{"compound": "Au8ZnAl2", "space_group": "P-1, No. 2", "system": "(001) face, 13.2 Å thick", "method": "HSE06", "work function φ [eV]": 4.9}
{"compound": "La2Au", "space_group": "Pnma, No. 62", "system": "(001) face, 14.1 Å thick", "method": "HSE03", "work function φ [eV]": 2.5}
{"compound": "Cu2RhSe4", "space_group": "P2/m, No. 10", "system": "(001) face, 17.1 Å thick", "method": "r2SCAN", "work function φ [eV]": 5.2}
{"compound": "Ti2In", "space_group": "P63/mmc", "system": "(11-20) surface, 9.4 Å film", "method": "r2SCAN", "work function φ [eV]": 4.4}
{"compound": "CaNi2P4", "space_group": "Fddd, No. 70", "system": "(100) face, 5.1 Å thick", "method": "r2SCAN+rVV10", "work function φ [eV]": 4.4}
{"compound": "SrMgAu2Ga2", "space_group": "P-3m1, No. 164", "system": "(10-10) face, 7.7 Å thick", "method": "LDA", "work function φ [eV]": 3.2}
{"compound": "Pd2Au3Sn2", "space_group": "C2/m, No. 12", "system": "(010) face, 8.7 Å thick", "method": "PBEsol", "work function φ [eV]": 4.7}
{"compound": "Pt3GeBi5", "system": "(10-10) film, about 11 Å thick (on the ordered crystal's own axes), with As for the outermost Bi", "method": "r2SCAN", "work function φ [eV]": 4.8}
{"compound": "Ta5Mo2", "space_group": "I4/mmm", "system": "(001) surface, 11.4 Å film", "method": "r2SCAN", "work function φ [eV]": 4.1}
{"compound": "NbMnRuIr", "space_group": "F-43m, No. 216", "system": "(110) face, 6.5 Å thick", "method": "vdW-DF", "work function φ [eV]": 4.3}
{"compound": "ordered SnS1.5Te0.5", "system": "neutral v_Te in a sheet, 36 atoms per supercell", "method": "PBEsol", "remark": "doubtful", "work function φ [eV]": 5.0}
{"compound": "Fe3As", "space_group": "P63/mmc, No. 194", "system": "(0001) face, 8.4 Å thick", "method": "HSE06", "work function φ [eV]": 4.4}